First-principles data

When a neutral vacant O site (VO) (site 4 of 6) in AlInO₆Zn₃ [R3m] (33-atom host supercell, chemical potentials taken from the elemental phases) is calculated with PBE (remark: doubtful: it includes the strain energy of another functional's geometry), the formation energy is 6.06 eV.

When a neutral Te-on-Sb antisite in GeBiSbTe4 [R3m] (28-atom cell, from the pure elements) is calculated with r2SCAN (remark: doubtful: it includes the strain energy of another functional's geometry), the formation energy is 1.04 eV.

When a neutral Ge-on-Si antisite (site 2 of 3) in Sn2Si3Ge5 [Cm] (30-atom cell, from the pure elements) is calculated with PBE (remark: doubtful), the formation energy is -0.07 eV.

We ran MACE-MPA-0 (machine-learned potential) on a neutral vacant N site (VN) (next to 1 In, 3 Sc and 2 Y) in In₂N₅Sc₂Y [Cm] (30-atom host supercell, chemical potentials taken from the elemental phases) and found that its formation energy is 2.85 eV.

We ran LDA on neutral Bi on the Ga site (BiGa) in BiGaO₃ [R3c] (30-atom host supercell, chemical potentials taken from the elemental phases) (remark: doubtful: it includes the strain energy of another functional's geometry) and found that its formation energy is 2.56 eV.

When a neutral S vacancy in ReSTe [I-4m2] (24-atom cell, from the pure elements) is calculated with SevenNet-0+D3(BJ) (machine-learned potential), the formation energy is 2.35 eV.

We ran MACE-MPA-0 (machine-learned potential) on a neutral vacant Ru site (VRu) in CoRu₃Y₂ [R-3m] (24-atom host supercell, chemical potentials taken from the elemental phases) and found that its formation energy is 1.71 eV.

When neutral C on the N site (CN) in C₃Hf₂NZr₂ [R3m] (32-atom host supercell, chemical potentials taken from the elemental phases) is calculated with r2SCAN, the formation energy is 1.94 eV.

We ran PBEsol+D3 on neutral interstitial N (Nᵢ) in magnesium germanium nitride [R3m] (28-atom host supercell, chemical potentials taken from the elemental phases) (remark: doubtful: it includes the strain energy of another functional's geometry) and found that its formation energy is 2.71 eV.

We ran PBE on a neutral P-on-Ga antisite (site 1 of 6) in Ga3PSb2 [P3m1] (36-atom cell, from the pure elements) and found that its formation energy is 1.58 eV.

We ran PET-MAD-S 1.6 (machine-learned potential) on a neutral vacant C site (VC) in As₂CSc₂Sr₂ [P-6m2] (28-atom host supercell, chemical potentials taken from the elemental phases) and found that its formation energy is 0.02 eV.

When neutral B at an interstitial site (Bᵢ) in N₂NbTa [P-3m1] (32-atom host supercell, chemical potentials taken from the elemental phases) is calculated with PET-OMat-S (machine-learned potential), the formation energy is 4.45 eV.